First-principles data

* MoAg [Amm2]: HSE06 hybrid DFT (remark: doubtful: it includes the strain energy of another functional's geometry) formation energy 0.58 eV/atom
* SOCl₂ [P2₁/m]: PBEsol+D3 (remark: doubtful: it relaxed to a cell whose proportions differ from the given one's by over 8%) formation energy -0.74 eV/atom